Calculated properties

MoPt₆Ni₅, (001)-oriented film, about 11 Å thick ({110} on the underlying tetragonal axes), with Pd for the outermost Ni by DFT (PBEsol) → calculated bandgap 0.0 eV
AgIBr₂ (100) [C2/m, No. 12], 14.7 Å film by r2SCAN meta-GGA → calculated bandgap 0.8 eV
monoclinic FeAsO4 [P21/c], (001) surface, 11.0 Å film by r2SCAN+rVV10 (remark: not the ground state) → calculated bandgap 0.5 eV
V₃PO₇ (11-20) [R3m, No. 160], 8.0 Å film by HISS → calculated bandgap 3.7 eV